ZnTe with 20% CdTe, doped with 10^18.9 cm⁻³ Li, grown at 950 °C with anion share 1 | VASP (PBEsol with hybrid band edges) | base-10 logarithm of the hole concentration per cm³: 18.45 | acceptor level EA: 0.0457 eV | supersaturation (μ − μ_sat): -0.415 eV
WSe₂ grown in a hydrogen ambient (10^−1.5 bar, 1100 °C, anion share 0.5) with Nb at a doping level of 10^20.5 cm⁻³ and given a post-growth anneal at 800 °C | VASP (PBEsol with hybrid band edges) | base-10 logarithm of the hole concentration per cm³: 20.50 | acceptor level EA: 0.139 eV | log₁₀ of the solubility C_sol in cm⁻³: 20.87 | supersaturation (μ − μ_sat): -0.234 eV
4H-SiC, doped with 10^17 cm⁻³ Al, grown at 1400 °C with anion share 0.5 and 10^−1 bar of hydrogen, annealed at 1200 °C | HSE06 defect energies in mass action (remark: hydrogen from H2 or its compound with the anion, whichever gives it the lower chemical potential) | base-10 logarithm of the hole concentration per cm³: 16.39 | supersaturation (μ − μ_sat): -1.23 eV
SnS, doped with 10^19.7 cm⁻³ Na, grown at 400 °C with anion share 1 | VASP (PBEsol with hybrid band edges) | base-10 logarithm of the hole concentration per cm³: 19.70 | acceptor level EA: 0.00140 eV | decimal logarithm of the compensation charge density in cm⁻³: 13.48 | supersaturation (μ − μ_sat): -0.0994 eV
4H-SiC co-doped with Al (10^20.3 cm⁻³) and Ge (10^19.8 cm⁻³) and grown at 2200 °C with an anion share of 1 | Our DFT code (r²SCAN) | base-10 logarithm of the hole concentration per cm³: 20.11 | acceptor level EA: 0.160 eV | log₁₀ of the solubility C_sol in cm⁻³: 20.65 | supersaturation (μ − μ_sat): -0.360 eV
Ga-doped Ge with a doping level of 10^18 cm⁻³ and a growth temperature of 800 °C | VASP (PBEsol with hybrid band edges) | base-10 logarithm of the hole concentration per cm³: 18.00 | acceptor level EA: 0.00817 eV | supersaturation (μ − μ_sat): -1.09 eV
WS₂ with 10^20.55 niobium dopant atoms per cubic centimetre, synthesized at 1100 °C with the anion share set to 0.78 | VASP (PBEsol) | base-10 logarithm of the hole concentration per cm³: 20.55 | supersaturation (μ − μ_sat): -0.284 eV
CuGaSe₂ with Li impurities at 10^18.5 cm⁻³, obtained under growth conditions of T = 650 °C, anion share 1 and Cu share 1 | VASP (PBEsol with hybrid band edges) | base-10 logarithm of the hole concentration per cm³: 17.86 | acceptor level EA: 0.0408 eV | decimal logarithm of the compensation charge density in cm⁻³: 19.93 | supersaturation (μ − μ_sat): -0.605 eV